Simulation summary

According to ωB97M-V//r²SCAN+rVV10, the reaction [C4H12NSi]* + Ru(acac)2(CO)2 → [C4H12NSi]Ru(acac)2(CO)* + CO (Ru(acac)2(CO)2 = bis(acetylacetonato)dicarbonylruthenium) at a full inhibitor layer of bis(dimethylamino)dimethylsilane (bound by SiMe2(NMe2)2 + H* → SiC4H12N* + C2H7N; 0.7 per nm²) on SiOCH, modeled as methylated amorphous SiO<sub>2</sub> with 2.8 Si-CH<sub>3</sub> and 1.4 OH per nm² (1.45 nm² cell) (remark: not checked against measurements; one patch of a glass that a learned potential made; the slab may have a lower form) has a transition-state energy relative to the separated reactants of 1.03 eV, an energy barrier with respect to the adsorbed state of 1.92 eV, a ΔE<sub>rxn</sub> (separated reactants → adsorbed products) of -0.25 eV and an E(separated products) − E(separated reactants) of -0.10 eV.
According to r²SCAN+rVV10, the reaction [C8H10N]* + Hf(NMe2)4 → NMe2* + [C8H10N]Hf(NMe2)3* (Hf(NMe2)4 = tetrakis(dimethylamido)hafnium) at a full inhibitor layer of N,N-dimethylaniline (bound by PhNMe2 → C8H10N* + ½ H2; 1.9 per nm²) on bare Ru(0001) (1.57 nm² cell) (remark: not checked against measurements; a structure isn't fully relaxed; from a constrained structure, not a true saddle) has a transition-state energy relative to the separated reactants of 3.09 eV and an energy barrier with respect to the adsorbed state of 4.02 eV.
According to rev-vdW-DF2//r²SCAN+rVV10, the reaction N-H* + Ru(EtCp)(dmpd) → N-Ru(dmpd)* + EtCpH (Ru(EtCp)(dmpd) = (2,4-dimethylpentadienyl)(ethylcyclopentadienyl)ruthenium) at a full inhibitor layer of butanal (bound by butanal → C4H8O*; 0.9 per nm²) on amorphous Si<sub>3</sub>N<sub>4</sub> surface with 4.3 NH<sub>2</sub> nm⁻² and 4.3 NH nm⁻² (1.16 nm² cell) (remark: not checked against measurements; its edge-sharing tetrahedra may be unusually reactive; one patch of a glass that a learned potential made; the slab has a lower form) has a transition-state energy relative to the separated reactants of 1.16 eV, a ΔE<sub>TS</sub>, inhibited minus uninhibited surface, each at its best site of -0.01 eV, a ΔE<sub>rxn</sub> (separated reactants → adsorbed products) of 0.51 eV and an E(separated products) − E(separated reactants) of 1.88 eV.
According to r²SCAN+rVV10, the reaction [C6H5N]H* + Mo(NMe2)4 → [C6H5N]Mo(NMe2)3* + HNMe2 (Mo(NMe2)4 = tetrakis(dimethylamido)molybdenum) at a full inhibitor layer of aniline (bound by aniline → C6H6N* + ½ H2; 2.0 per nm²) on pristine W(110) (1.48 nm² cell) (remark: not checked against measurements) has a transition-state energy relative to the separated reactants of 0.01 eV, an energy barrier with respect to the adsorbed state of 0.97 eV, a ΔE<sub>rxn</sub> (separated reactants → adsorbed products) of -1.40 eV and an E(separated products) − E(separated reactants) of -1.25 eV.
At the rev-vdW-DF2//r²SCAN+rVV10 level, the reaction [C6H6N]* + GaMe3 → Me* + [C6H6N]GaMe2 (GaMe3 = trimethylgallium) at a full inhibitor layer of aniline (bound by aniline + OH* → C6H6N* + H2O; 4.5 per nm²), less one molecule per cell, on non-crystalline Al<sub>2</sub>O<sub>3</sub> with 7.2 surface OH groups per square nanometer (1.11 nm² cell) (remark: not checked against measurements; an unconfirmed saddle; one patch of a glass that a learned potential made; the slab has a lower form) shows a transition-state energy relative to the separated reactants of 0.48 eV and an energy barrier with respect to the adsorbed state of 1.25 eV.
According to ωB97M-V//r²SCAN+rVV10, the reaction [C4H4N]* + HfCp(NMe2)3 → NMe2* + [C4H4N]Hf(C5H5)(NMe2)2 (HfCp(NMe2)3 = (cyclopentadienyl)tris(dimethylamido)hafnium) at a full inhibitor layer of pyrrole (bound by pyrrole + OH* → C4H4N* + H2O; 3.3 per nm²), less one molecule per cell, on non-crystalline HfO<sub>2</sub> with 6.7 surface OH groups per square nanometer (1.19 nm² cell) (remark: not checked against measurements; from a constrained structure, not a true saddle; one patch of a glass that a learned potential made) has a transition-state energy relative to the separated reactants of -0.35 eV and an energy barrier with respect to the adsorbed state of 1.14 eV.